First-principles data

Compound, Case, Theory, Remark, "Interfacial OH formation energy relative to the stoichiometric interface, with O2 and H2 at 0 K and no corrections [eV per OH added]"
a shorted capacitor of polar (Pca21) Hf0.5Zr0.5O2 (001) between N-ended TiN(111) electrodes, "8 cation planes thick, ordered alloy, rock-salt TiN strained to fit the film, abrupt single-domain model, polarization counted from cubic fluorite, with 1/2 O added and 1/2 H added for each outermost cation at its top interface, polarized away from the top interface", LDA on r2SCAN+rVV10 geometries, not checked against measurements; an electrode reconstructed; an electrode reconstructed in the reference capacitor; includes any change in the interface's reconstruction, -3.94
a shorted capacitor of polar (Pca21) HfO2 (111) between Ru(0001) electrodes, "6 cation planes thick, hcp Ru strained to fit the film, abrupt single-domain model, polarization counted from cubic fluorite, with 1/2 O added and 1/2 H added for each outermost cation at its top interface, polarized toward the top interface", r2SCAN+rVV10, not checked against measurements; includes any change in the interface's reconstruction, -3.28